DFT results

DFT-r2SCAN run on cubic In2O3, Al replacing In, In site with S6 symmetry, neutral charge state finished: d(Al–O) for the 6 closest O atoms = 1.99 Å, spring constant along the Al–O axis for each of the 6 nearest O atoms = 1.0 eV/Å²
DFT-PBEsol run on rutile SnO2 (space group P42/mnm, no. 136), Al replacing Sn, in the q = -1 charge state finished: d(Al–O) for the 4 closest O atoms = 1.96 Å, spring constant along the Al–O axis for each of the 4 nearest O atoms = 2.0 eV/Å², distance from Al to each of its 5th through 6th closest O neighbors = 1.98 Å, bond-stretching force constant k between Al and its 5th through 6th closest O atoms = 1.3 eV/Å²